First-principles data

Calculations on an interstitial N atom beneath the Ru(10$\bar{1}$0) surface (the most weakly bound atom of an adsorbed layer of 10.1 N atoms/nm² (7 per cell), with the others left on the surface, most stable site 2.15 to 4.3 Å deep) with r²SCAN+rVV10 on rescaled rev-vdW-DF2 geometries (remark: the same calculation in rev-vdW-DF2 missed its lab check on pure metals; reference state: metastable, as a structure with two adatoms bonded lies lower) yield an energy with respect to surface-adsorbed N of 1.64 eV.
Calculations on ferromagnetic Ni(111) with subsurface interstitial N (the most weakly bound atom of an adsorbed layer of 4.2 N atoms/nm² (2 per cell), with the others left on the surface, most stable site 2.15 to 4.3 Å deep) with rev-vdW-DF2 (remark: this method missed its lab check on pure metals) yield an energy with respect to surface-adsorbed N of 0.76 eV.
Calculations on an interstitial N atom beneath the Cu(100) surface (the most weakly bound atom of an adsorbed layer of 5.1 N atoms/nm² (3 per cell), with the others left on the surface, most stable site 2.15 to 4.3 Å deep) with rev-vdW-DF2 (remark: this method missed its lab check on pure metals; reference state: metastable, as a structure with two adatoms bonded lies lower) yield an energy with respect to surface-adsorbed N of 1.11 eV.
Calculations on subsurface N_i at the Si-terminated C49-TiSi$_{2}$(021) surface (axes a < c < b, the most weakly bound atom of an adsorbed layer of 9.8 N atoms/nm² (8 per cell), with the others left on the surface, most stable site 2.37 to 4.73 Å deep) with r²SCAN+rVV10 on rescaled rev-vdW-DF2 geometries (remark: the same calculation in rev-vdW-DF2 missed its lab check on pure metals; the real surface would probably be partly covered by its own adatoms; the layer reconstructs the surface, and other reconstructions may be lower; reference state: metastable, as a structure with one of the layer's atoms under the surface lies lower) yield an energy with respect to surface-adsorbed N of 1.59 eV.
With rev-vdW-DF2, we obtain for subsurface interstitial N under the Al-terminated θ-CuAl2(001) surface (the most weakly bound atom of an adsorbed layer of 5.5 N atoms/nm² (4 per cell), with the others left on the surface, most stable site 2.15 to 5 Å deep) (remark: this method missed its lab check on pure metals) an energy with respect to surface-adsorbed N of 0.57 eV.